bare amorphous Al2O3 substrate, surface Al atom (bonded to 4 O; 1.8 Å below the surface's top heavy atom; one of 9 alike) by PBEsol ΔSCF on r2SCAN+rVV10 geometries (remark: one small patch, and a learned potential made the glass) -> Al 2p3/2 BE shift from the substrate signal 0.10 eV
bare NiAl(110), surface Al atom (bonded to 6 Ni and 4 Al, and to F of the adsorbate; 0.1 Å above the adsorbate-free surface's top heavy atom; one of 2 alike) beside reacted F2 (split into 2 × F (on Al)), coverage 1.08 per nm² by r2SCAN ΔSCF on r2SCAN+rVV10 geometries (remark: its lab check passed, but had no case like this; other products may be lower) -> Al 2p3/2 BE shift from the substrate signal 0.51 eV, initial-state component of the Al 2p3/2 binding energy shift with respect to the substrate line 0.68 eV, Al 2p3/2 XPS shift due to final-state effects, measured from the substrate's own peak -0.17 eV
pristine RuAl (110) facet, surface Al atom (bonded to 6 Ru and 4 Al, and to 2 Co of the adsorbate; 0.1 Å below the adsorbate-free surface's top heavy atom) beside reacted dicobalt hexacarbonyl tert-butylacetylene (split into C10H9Co2O4 (on Al and Ru), 2 × CO (on Ru) and H (on Ru)), adsorbed at an areal density of 1.00/nm² by PBEsol ΔSCF on r2SCAN+rVV10 geometries (remark: its lab check passed, but had no case like this; other products may be lower) -> Al 2p3/2 BE shift from the substrate signal 0.39 eV
(10-10)-oriented AlN whose outermost Al atoms each carry one NH2 and whose outermost N atoms each carry one H, Al atom (in AlClH2N; bonded to N and Cl, and to 2 N of the surface) of the adsorbed product of the step N-AlMeCl* + NH3 → N-AlCl(NH2)* + CH4 (earlier: AlMe2Cl monomer binds at N-H and loses Me as CH4), adsorbed at an areal density of 1.08/nm² by r2SCAN ΔSCF on r2SCAN+rVV10 geometries (remark: not checked against measurements; the product may have lower forms) -> Al 2p3/2 core-level shift (CLS) referenced to Al coordinated by 2 C and Cl in the free AlMe2Cl molecule -2.32 eV, initial-state part of the Al 2p3/2 shift (relative to Al bonded to 2 C and Cl in gaseous AlMe2Cl) -0.91 eV, final-state (screening) part of the Al 2p3/2 shift (relative to Al bonded to 2 C and Cl in gaseous AlMe2Cl) -1.41 eV